DFT results

Within GGA-PBEsol, the (110) facet of LiGe (I4_1/a, tetragonal) (10.5 Å film) is found to have an E_vac − EF of 3.78 eV.
Within r²SCAN, an ultrathin sheet of NiGaS2Br2 is found to have an E_vac − EF of 5.78 eV.
The (001) surface of PdSeS (P21/c) (11.4 Å film) was studied in GGA-PBEsol, where its E_vac − EF equals 5.06 eV.
Within GGA-PBEsol, the (10-10) facet of ScCuSi (P-62m, hexagonal) (21.9 Å film) is found to have an E_vac − EF of 3.19 eV.
Within r²SCAN, the (101) facet of Nb4CoSi (P4/mcc, tetragonal) (3.9 Å film) is found to have an E_vac − EF of 4.17 eV.
The (010) surface of Pd2GeSi (Pmc21) (18.5 Å film) was studied in PBE+rVV10L, where its E_vac − EF equals 4.36 eV.
The (110) surface of L10 MnGa (P4/mmm) (11.3 Å film) was studied in GGA-PBEsol, where its E_vac − EF equals 4.61 eV.
The (100) facet of RuAl2 (I4/mmm, tetragonal) (15.6 Å film) was studied in r²SCAN, where its E_vac − EF equals 4.40 eV.